DFT results

According to r²SCAN+rVV10, trigonal ZrSnSe2Te2 in P-3m1 has an electronic density of states near the Fermi level (within about 0.4 eV) of 0.209 states/eV per atom.
According to r2SCAN, tetragonal ScRhIn5 in P4/mmm (under uniaxial strain of +0.5% in the [100] direction) has a c lattice constant of 7.290 Å, a calculated density of 7.818 g/cm^3, a mean nearest-neighbour (NN) spacing of 2.851 Å, a shortest In–neighbor distance in the first coordination shell of 2.732 Å, a longest In bond length in the first coordination shell of 3.243 Å and an average transverse strain of -0.120 %.
According to PBEsol, trigonal GaAlPSb in P3m1 ([0001], [11-20] shear strain component = +3.38%) (remark: without LO-TO splitting) has a maximum zone-center phonon frequency (no LO-TO splitting) of 415 cm⁻¹.
At the PBEsol level, cubic UPt4Sn in F-43m shows a bulk elastic modulus of 201 GPa.
According to PBEsol+SOC, tetragonal Co2IrNi in P4/mmm has an electronic density of states near the Fermi level (within about 0.2 eV) of 1.280 states/eV per atom, a maximum local spin moment of 1.493 Bohr magnetons and a maximum on-site orbital magnetic moment (absolute value) of 0.091 Bohr magnetons.
At the r²SCAN+D3(BJ) level, TaSn2SSe5 in P3m1 (-1.5% biaxial strain in the (0001) plane) shows a volume per atom of 23.8 Å³ per atom.
At the r²SCAN+D3(BJ) level, monoclinic Hf4SnS10 in C2/m shows a computed minimum direct band gap of 1.478 eV.
According to SevenNet-l3i5 (machine-learned potential), Ta3Si5C8 in P3m1 (remark: without LO-TO splitting) has a maximum zone-center phonon frequency (no LO-TO splitting) of 818 cm⁻¹.